tetragonal InAlZn2 [P4/mmm] was studied in DFT-PBEsol (remark: without LO-TO splitting), where its top optical phonon equals 228 cm⁻¹.
rhombohedral NaIrS2 [R-3m] was studied in hybrid DFT (HSE06), where its lattice constant a equals 3.630 Å, its lattice constant c equals 18.66 Å, its density equals 6.535 g/cm³ and its mean distance to the nearest neighbour equals 2.511 Å.
wurtzite ZnTe [P63mc] (ε_biax = -1.2% in the (10-10) plane) was studied in Stillinger-Weber (force field), where its energy relative to the unstrained cell equals 2.131 meV/atom and its mean in-plane stress, positive in tension equals -1.008 GPa.
Within MACE-MPA-0 (machine-learned potential), orthorhombic Ba4SbCl5 [Immm] is found to have an energy of formation of -2.24 eV per atom.
tetragonal HfIr2Ga [I4/mmm] (ε_biax = -1.6% in the (001) plane) was studied in DFT (LDA), where its density of states within about 0.2 eV of the Fermi level equals 0.274 states/eV per atom, its mean Fermi velocity equals 8.127 10⁵ m/s, its energy relative to the unstrained cell equals 8.332 meV/atom and its mean in-plane stress, positive in tension equals -5.173 GPa.
Within DFT (r2SCAN), orthorhombic CaAuAg [Imma] (in the CaRhAg lattice) is found to have a density of states within about 0.2 eV of the Fermi level of 0.536 states/eV per atom, a Drude plasma energy (mean over directions) of 5.278 eV and a resistivity times mean free path, ρλ (mean over directions) of 11.66 10⁻¹⁶ Ω m².
Within hybrid DFT (HSE06), Au10ZnAg [C2/m] is found to have an energy of formation of -0.07 eV per atom.
Within DFT-PBEsol, SrCaNCl [R3m] is found to have a static permittivity of 14.6.
orthorhombic Sr2Ag [Pnnm] was studied in DFT-PBEsol, where its elastic Debye temperature equals 134.8 K.
trigonal InGa4AlP6 [P3m1] was studied in DFT-PBEsol, where its bulk modulus equals 81 GPa.
Within DFT (LDA), trigonal Sn2PtS3Se3 [P3m1] (under uniaxial strain of +1.2% in the [0001] direction) is found to have a calculated smallest direct gap of 0.995 eV.
Within Stillinger-Weber (force field), monoclinic ZnHg3TeSe3 [Cm] is found to have a volume of 28.1 Å³ per atom.